Calculated properties

We ran HSE06 on GaTi5 [Cmmm] and found that its calculated band gap is 0.0 eV. When HgI2O2Pb2 [C2/m] is calculated with rVV10, the calculated band gap is 1.6 eV. We ran HISS on ilmenite-type ZnSiO3 [R-3] (at 2.5 GPa) and found that its calculated band gap is 7.3 eV. We ran WC on AgScSeTe [R-3m] (at 1 GPa) and found that its calculated band gap is 0.9 eV. When GaVO4 (gallium vanadate) [Cmcm] is calculated with TM, the calculated band gap is 3.1 eV. When Ti3Cu2Al3 [P3m1] is calculated with PBEsol, the calculated band gap is 0.0 eV. We ran HSEsol+SOC on AuCdNi2 [P4/mmm] (-0.5% uniaxial strain along [100]) and found that its calculated band gap is 0.0 eV. When Nb2Pd [Fmmm] (+1% biaxial strain in the (100) plane) is calculated with r2SCAN+rVV10, the calculated band gap is 0.0 eV.